crystal & case & functional & remark & result \\
\hline
initially bare Al(100), after adsorbing 18.9 Cl per nm² & removal of one surface atom as AlCl3(g), 1.27 nm² cell & rev-vdW-DF2//r²SCAN+rVV10 & not checked against measurements; a rebuilt layer, which a real surface needn't reach; an upper bound & ΔE$_{removal}$ at the most favorable site found, with any ligands drawn from the surface -0.20 eV \\
Ge-doped m-Hf$_{0.5}$Zr$_{0.5}$O$_{2}$ (P21/c), 6.25 cat% Ge & clamped to the polar phase's (111) plane at +1% biaxial strain, in its own lowest orientation, one quasi-random Hf15Zr15Ge2O64 cell & r2SCAN & not checked against measurements; the monoclinic phase is strongly distorted & direction-averaged clamped-strain static permittivity 31.9; static relative permittivity perpendicular to the film, strain fixed, long axis ~55° and twofold axis ~55° from the normal, normal in its acute angle 24.8; mean high-frequency relative permittivity 4.67; ε$_{min}$^S (static, smallest principal value) 18.0; intermediate principal static dielectric constant (strain-clamped) 28.8; highest principal static k value at fixed strain 48.9 \\